## CaSrO (89.2% Ca) (Fm-3m, cubic), randomly mixed alloy
DFT (r2SCAN) results
average Ca–O bond length: 2.41 Å
average Sr–O bond length: 2.49 Å

## MoScSr4O8 (P2/m, monoclinic), (001) surface plane, top layer 2 O, then 2 Sr
r²SCAN+U results
surface energy γ: 0.79 J/m²

## tetragonal double perovskite GaSr2SbO6, vacant Sr site, Δμ at the growth limit of lowest defect ΔH_f
r²SCAN with HSE06 band edges results
defect formation enthalpy with the Fermi energy at midgap: 3.29 eV

## BaGa4 (I4/mmm), (101) surface, ending in half a plane of Ba over Ga
DFT (r2SCAN) results
tensile surface stress τ averaged over in-plane directions: 1.2 N/m

## bixbyite In2O3 (Ia-3), Zn on In's site next to a vacancy of In
hybrid DFT (HSE06) results
remark: the host may rearrange around Zn_In–v_In(+1); the host may rearrange around v_In(+1)
pair binding energy (Zn_In[0] + Va_In[+1] → (Zn_In–Va_In)[+1], positive if bound): 1.30 eV

## tetragonal barium tungstate
DFT (r2SCAN) results
heat of formation: -2.88 eV per atom
lab value: formation enthalpy -407.7 kcal/mol (298 K)

## HgCdTe2 (P-4m2), (001) surface, ending in half a plane of Hg over Te, from the bulk band edges
r²SCAN+rVV10 results
valence band maximum below the vacuum level: 5.12 eV

## NbBaSbO6 (P-31c, trigonal), vacant Ba site
r²SCAN with HSE06 band edges results
remark: further charges may be stable
number of unpaired electrons (q = 0): 0.00
number of unpaired electrons (q = -1): 1
number of unpaired electrons (q = -2): 0.00

## barium metatantalate (P-31m, trigonal), K substituting for Ba, Δμ at the growth limit of lowest defect ΔH_f
r²SCAN with HSE06 band edges results
defect formation enthalpy with the Fermi energy at midgap: 0.14 eV

## Cr2BaRb2O8 (R-3m, rhombohedral), neutral vacant Rb site, Rb-rich conditions
DFT (r2SCAN) results
E_f: 5.78 eV

## USrBa2O6 (R-3, rhombohedral), vacant Ba site
r²SCAN with HSE06 band edges results
remark: The perfect crystal gains by a distortion that a defect or a carrier set off in another calculation, so it is probably unstable at 0 K, and these numbers are for the undistorted form
(0/-1) level relative to the valence band maximum: 0.82 eV
(0/-1) level's depth below the conduction band minimum: 3.39 eV
(-1/-2) level relative to the valence band maximum: 0.92 eV
(-1/-2) level's depth below the conduction band minimum: 3.29 eV

## MgTiCo4 (F-43m), (111) surface, ending in 3 Co over Ti and, on the other side, ending in Mg over Co
DFT (r2SCAN) results
average surface energy of the two slab faces: 2.17 J/m²
azimuthally averaged mean surface stress (tensile > 0): 1.9 N/m